Calculated properties

At the r2SCAN+rVV10 with HSE06 band edges level, R-3m KLaTe2(0001) on R-3c Al2O3(0001) shows a valence band offset ΔEv (positive if lower in Al2O3) of 2.81 eV and a conduction band offset ΔEc (positive if lower in Al2O3) of -3.42 eV.